Calculated properties

## a-InGaZnO (In:Ga:Zn = 5:1:6), O atom (neighbours Ga at 1.83 Å (which has 4 O), Zn at 1.98 Å (5 O), In at 2.14 Å (6 O), Zn at 2.35 Å (5 O)), sample 5, generated by quenching, no defect introduced, smeared by 1 eV, energy axis anchored to the peak position measured for ZnO
r2SCAN with a full core hole results
remark: not checked against measurements; a learned potential made the glass
maximum cross-section σ_max of the 1st of 2 O K-edge absorption peaks: 0.99 Mb
O K-edge XANES peak height (absolute cross section, 2nd of 2 peaks): 1.17 Mb

## HCHO(ads) → HCO(ads) + H(ads) on Ru(0001) at a PhEt precoverage of 1.3 nm⁻², 1.59 nm² cell, PhEt: ethylbenzene
rev-vdW-DF2 results
dTS(C-H), breaking bond: 1.54 Å
magnitude of the imaginary vibrational wavenumber at the saddle point, slab kept rigid: 694 1/cm
net Bader charge on the adsorbate in the activated complex: -0.68 e
zero-point energy contribution to the forward activation barrier: -0.07 eV

## gaseous NiH, name: nickel monohydride
binary-encounter-Bethe (BEB) theory on G0W0 levels//ωB97X-D3(BJ) results
remark: not checked against measurements
total ionisation cross section σ_ion for 50 eV electrons: 4.17 Å²
total ionisation cross section σ_ion for 70 eV electrons: 4.56 Å²
total ionisation cross section σ_ion for 100 eV electrons: 4.75 Å²
total ionisation cross section σ_ion for 200 eV electrons: 4.43 Å²
total ionisation cross section σ_ion for 500 eV electrons: 3.11 Å²
total ionisation cross section σ_ion for 1000 eV electrons: 2.06 Å²

## Pt at an Ru site in a-Ru37Ta37N26, unweighted average over sites
PBEsol on r2SCAN geometries results
remark: not checked against measurements; a learned potential made the glass; only 2 sites gave a value
substitution energy relative to bulk Pt and bulk Ru: -0.41 eV

## GaN, B at the Ga position adjacent to a Ga self-interstitial, charge 0, spin 1/2, about Cs symmetry, nucleus: Ga with 3 N at 1.94 to 1.95 Å and 1 B at 2.00 Å, 2.99 Å from the atom with the most spin
r2SCAN on HSE06 geometries results
nuclear quadrupole coupling constant (NQCC) of gallium-69: -15.0 MHz
Voronoi spin population of the atom: 0.100 electrons

## one H atom filling a single Ti vacancy 3.1 Å beneath the Si/Ti-terminated (210) facet of TiSi, axes b < c < a, H sits at the side of the vacancy, whose formation is included
RPBE on rescaled rev-vdW-DF2 geometries results
remark: the same calculation in rev-vdW-DF2 missed its lab check on pure metals
H-for-Ti substitution energy vs. ½ H2(g) and bulk Ti: 3.08 eV
E_segr from a like site at 5.1 Å depth to this site (negative if exothermic): -0.19 eV

## a-InGaZnO (In:Ga:Zn = 3:1:1), In atom (neighbours O at 2.16, 2.22, 2.29, 2.30 and 2.36 Å; H at 1.80 Å; nearest metal In at 3.29 Å; 1.8 Å from the defect) at interstitial H (charge -1; as H on metal; nearest metals In at 1.8 Å, In at 2.2 Å, In at 2.8 Å, Ga at 3.6 Å and In at 3.6 Å)
r²SCAN results
remark: not checked against measurements; a learned potential made the glass; the structure isn't a minimum in HSE06; usually not the lowest form at this charge; includes a lasting rearrangement of the glass; without the cell's charged background, about 0.2 eV higher per unit of positive charge; with the core hole its sign may differ
initial-state In 1s core-level binding energy shift relative to the In average in the defect-free film: 0.22 eV
initial-state ΔBE(In 1s) vs. the same atom without the defect: 0.26 eV

## GaP, Ga self-interstitial, M_tot = 0 μ_B at q = +3, M_tot = 1 μ_B at q = +2
r²SCAN results
remark: one charge would lose its carrier to a band; this method missed its lab check
ε(+3/+2) − Ev: -0.03 eV
Ec − ε(+3/+2): 1.88 eV

## a-InGaZnO (In:Ga:Zn = 1:3:2), O atom (bonded to 2 In, 1 Ga and 1 Zn; to 1 In, 1 Ga and 1 Zn without the defect; 2.66 Å from the defect) at an O vacancy with one H 2.5 Å away (charge -1; as H on metal; the missing O was bonded to 2 In, 1 Ga and 1 Zn; the metals nearest to the vacant site are In at 1.8 Å, In at 1.9 Å, Ga at 2.3 Å, Zn at 2.5 Å and Zn at 3.7 Å)
LAK on r2SCAN geometries results
remark: such values missed their lab check; a learned potential made the glass; metals trap two of the electrons, and in HSE06 such forms are almost never as stable as charge +1
¹⁷O quadrupolar coupling constant C_Q: -2.76 MHz

## Si0.5Ge0.5(100)-(2×1), with one H on each dimer atom, etch step (*Si)Ge(OH)3 + H2O(g) → *SiH + Ge(OH)4(g) (H2O breaking the last Ge-Si back bond; once the site has reacted with 2 H2O), at the Ge that starts bonded to O at 1.78, O at 1.79, O at 1.80 and Si at 2.39 Å, whose 2.39 Å bond breaks, 1.22 nm² cell
transition-state theory on HSE06-D3(BJ)//r2SCAN+rVV10 with a ωB97M-V cluster correction results
remark: r2SCAN+rVV10 missed its lab check on barriers; a lower path may exist; one random arrangement of the alloy
log10 of the forward rate per vacant site (s⁻¹) from the gas at a reactant partial pressure of 1 Torr and 25 °C: -26.7
log10 of the forward rate per vacant site (s⁻¹) from the gas at a reactant partial pressure of 1 Torr and 250 °C: -14.5
log10 of the forward rate per vacant site (s⁻¹) from the gas at a reactant partial pressure of 1 Torr and 600 °C: -7.9
log10 of the rate constant in s⁻¹ for reaction from the adsorbed state at 25 °C: -22.9
log10 of the rate constant in s⁻¹ for reaction from the adsorbed state at 250 °C: -8.1
log10 of the rate constant in s⁻¹ for reaction from the adsorbed state at 600 °C: -0.3

## Zn4SeS3 [P-43m], interstitial Si, an ordered alloy
r2SCAN with HSE06 band edges results
remark: a lower state may be missing; a charge may not be stable; such peaks were too low in GaN
free-to-bound emission peak (radiative electron capture, initial q = +1): 1.07 eV

## alpha-quartz SiO2, Sn at the Si position adjacent to Sn at the Si position, charge -1, spin 1/2, about C1 symmetry, nucleus: O with 1 Si at 1.60 Å and 1 Sn at 1.97 Å, 3.86 Å from the atom with the most spin
r2SCAN on HSE06 geometries results
remark: a lower, rearranged state exists
nuclear quadrupole coupling constant of ¹⁷O: -4.61 MHz
Voronoi spin population of the atom: 0.098 electrons

## first-order saddle point on the gas-phase ligand-exchange pathway from WO2Cl2 + BBr3 to WO2BrCl + BBr2Cl, step 2 of 2 along the singlet reaction coordinate
ωB97X-D3(BJ) results
separation of the boron and chlorine atoms between which the reaction forms a bond: 1.84 Å
Mayer bond order for the boron–chlorine bond established in the course of the reaction: 1.01

## cubic Y2O3 [Ia-3], Ca on Y's site next to F on O's site, charge +1, spin 1/2, on the Y site with 6 O at a mean 2.28 Å, about C1 symmetry, nucleus: O with 4 Y at 2.24 to 2.34 Å, 2.84 Å from the atom with the most spin
DD-PBE0 on HSE06 geometries results
isotropic ¹⁷O hyperfine constant A_iso: -8.39 MHz
A_dip(¹⁷O) (A∥ = A_iso + 2A_dip): -11.2 MHz
Voronoi spin population of the atom: 0.064 electrons

## hydroxylated α-Al2O3(0001) surface with 15.3 bridging OH groups per nm², band of the umbrella of CH3 bonded to Si (2 modes per cell) at the reacting site before the step O-H* + O-SiMe2(NMe2)* → (O)2SiMe2* + HNMe2 (earlier: SiMe2(NMe2)2 binds at O-H and loses NMe2 as HNMe2), 1.4 nm² surface cell
GGA-PBEsol results
remark: such values missed their lab check in r2SCAN+rVV10
intensity-weighted average harmonic wavenumber: 1187 1/cm

## unmodified cobalt (0001), ordered monolayer of the carboxylic acid C13H10O2 (R-COOH → RCOO* + ½ H2, R = biphenyl-4-yl), areal density 4.76 nm⁻², 2-molecule supercell
rev-vdW-DF2 results
remark: not checked against measurements
grafting energy per molecule from the vapour onto the ungrafted surface (favourable when negative): -1.72 eV
monolayer formation energy per unit area from the uncoated surface and the gas (negative if favourable): -8.2 eV/nm²
bare-substrate work function: 5.23 eV